{"formula": "H-capped (001) face of silicon with 2×1 periodicity", "case": "band of the wag of BH2 bonded to two Si (mixed with the antisymmetric Si-B stretch of BH2 bonded to two Si; bend of SiH bonded to B and two Si; one mode per cell) at the reacting site after the step BH3(g) + H* → BH2* + H2(g) (at a surface Si atom), computational cell 2.4 nm² in area", "xc": "PBEsol", "remark": "the product may have lower forms", "harmonic vibrational frequency [cm⁻¹]": 746}